r2SCAN+rVV10 gives antimonene monolayer on a NiSi₂(111) electrode (remark: the sheet didn't stay whole) a work of adhesion W_adh for rigid separation of 1.06 J/m2, an interfacial spacing of 2.39 Å, a WF of the contact of 4.75 eV and a sheet-induced vacuum level shift of -0.284 eV.